Hole self-trapping in β-tricalcium dinitride was studied in r2SCAN (remark: no self-trapped carrier was found), where its E_ST equals 0.00 eV.

An electron trapped by its own lattice distortion in LiCsCN2 in P2/c, monoclinic was studied in r2SCAN (remark: no self-trapped carrier was found), where its E_ST equals 0.00 eV.

Hole self-trapping in Sc2TeS2 in Immm, orthorhombic was studied in r2SCAN+rVV10 (remark: no self-trapped carrier was found), where its E_ST equals 0.00 eV.

Hole self-trapping in SrSb2F12 in P-1, triclinic was studied in r2SCAN+rVV10, where its E_ST equals 1.61 eV, its energy level above the valence band maximum equals 4.35 eV and its lattice deformation energy equals 2.74 eV.

Within r2SCAN+rVV10, a self-trapped electron in Rb2Mg5As4 in Cmcm (remark: no self-trapped carrier was found) is found to have an E_ST of 0.00 eV.

An electron trapped by its own lattice distortion in SnBe2SiAs4 in I-4, tetragonal was studied in r2SCAN (remark: no self-trapped carrier was found), where its E_ST equals 0.00 eV.

An electron trapped by its own lattice distortion in Ge5Si11 in P1, triclinic was studied in r2SCAN (remark: no self-trapped carrier was found), where its E_ST equals 0.00 eV.

Within r2SCAN, an electron trapped by its own lattice distortion in trizinc diarsenate (Zn3(AsO4)2) in P21/c, monoclinic (remark: no self-trapped carrier was found) is found to have an E_ST of 0.00 eV.